DFT results

WO3 [P21/c], +3.6% shear strain between [001] and [010] by HSE06 => calculated band gap 3.08 eV [experiment: unstrained WO3 (phase not stated): band gap 2.8 eV (orthorhombic)]